With rev-vdW-DF2, we obtain for the reaction MoCp(NH)* → MoCpN* + H* on Mo/N-terminated β-Mo2N(001) (remark: this method puts whole depositions too far uphill) a surface reaction energy ΔE, each adsorbate in its own cell of 0.38 eV.
With rev-vdW-DF2, we obtain for the reaction of adsorbed H2O with adsorbed Cl to form adsorbed HCl and adsorbed OH on the Al-terminated (110) facet of Al3Ta (remark: not checked against measurements) a surface reaction energy ΔE, each adsorbate in its own cell of 0.43 eV.
With HSE06-D3(BJ)//r2SCAN+rVV10, we obtain for the reaction Si-H* + PCl3 → Si-PCl2* + HCl on H/Si(110) (1 H on each first-layer Si) (1.25 nm² surface unit cell) (remark: not checked against measurements) a ΔE, separated reactants → adsorbed products of -0.51 eV, a reaction energy from the separated reactants to the separated products of -0.24 eV and a byproduct desorption energy, E_des of 0.27 eV.
With RPBE//rev-vdW-DF2, we obtain for the reaction Cu(Cp)* → Cu* + (Cp)* on Al-terminated θ-CuAl2(001) (remark: this method puts whole depositions too far uphill; the surface itself rearranges) a surface reaction energy ΔE, each adsorbate in its own cell of 0.34 eV.
With RPBE//rev-vdW-DF2, we obtain for SiF3* → SiF2* + F* on Ru/Si-terminated RuSi(110) with the CsCl structure (remark: not checked against measurements) a surface reaction energy ΔE, each adsorbate in its own cell of 0.62 eV.
With r2SCAN+rVV10//rev-vdW-DF2, we obtain for the dissociation of adsorbed CH3C(O)2CHC(CH3)O into adsorbed acetylacetonate and adsorbed O on Mo(110) (acac: acetylacetonate) (remark: not checked against measurements) a surface reaction energy ΔE, each adsorbate in its own cell of -1.30 eV.
Calculations on the reaction Cl* + SiMe3* → SiMe3Cl (ligand's removal by a reducing agent's fragment; following SiMe3Cl → SiMe3* + Cl*; the grafted Si is bonded to three W of the surface) on bare W(110) (1.13 nm² cell) with rev-vdW-DF2//r2SCAN+rVV10 (remark: not checked against measurements) yield an E_rxn to fully separated products of 2.19 eV, a reaction energy with products still adsorbed of 1.63 eV and an E_des (product) of 0.56 eV.
With rev-vdW-DF2, we obtain for the CH3CNC* + O* → CH2CNC* + OH* step on the (0001) surface of Ru (remark: not checked against measurements) a surface reaction energy ΔE, each adsorbate in its own cell of 0.49 eV.
With r2SCAN+rVV10, we obtain for the reaction O-[C5H13O2Si]* + Hf(MeCp)2Me(OMe) → O-Hf(MeCp)2(OMe)* + [C5H13O2Si]Me (Hf(MeCp)2Me(OMe) = methoxo(methyl)bis(methylcyclopentadienyl)hafnium) at a full inhibitor layer of trimethoxy(propyl)silane (bound by Si(nPr)(OMe)3 + H* → SiC5H13O2* + CH4O; 2.8 per nm²), less one molecule per cell, on a-SiO2 with an OH site density of 4.1 sites/nm² (1.45 nm² surface unit cell) (remark: not checked against measurements; a spectator ligand has slipped on or left its metal; one patch of a glass that a learned potential made; the slab has a lower form) a ΔE, separated reactants → adsorbed products of 0.25 eV.
With optB88-vdW//rev-vdW-DF2, we obtain for the reaction Ni(cyclo[C(CHCH3)CHCHCHCH])* → Ni* + cyclo[C(CHCH3)CHCHCHCH]* on Ni/Si-terminated NiSi(111) (remark: this method puts whole depositions too far uphill) a surface reaction energy ΔE, each adsorbate in its own cell of 0.46 eV.
Calculations on the reaction Rh(EtCp)(cod)* + O* → Rh(cyclo[CH2CH2CHCHCH2CHCHCH])(EtCp)* + OH* on Rh(111) (cod: 1,5-cyclooctadiene) with r2SCAN+rVV10//rev-vdW-DF2 (remark: this method puts whole depositions too far uphill; the slab's lower magnetic state isn't used) yield a surface reaction energy ΔE, each adsorbate in its own cell of -1.84 eV.
With PBE0-D3(BJ) on r2SCAN+rVV10 geometries, we obtain for the reaction Si-N + HBr → Si-Br + H-N of one molecule with one Si-N bond in Si2N2O glass (cleavage of one 1.73 Å bond selected for a low-lying TS, attacked Si coordinated to 1 O and 3 N, departing N to 3 Si at 93° and 156° relative to the cleaved bond) (remark: the same calculation in r2SCAN+rVV10 missed its lab check on reaction energies; a learned potential made the glass; the attacked bond doesn't fully break) an energy of reaction from the separated gas molecule and glass, negative when energetically favored of 0.01 eV.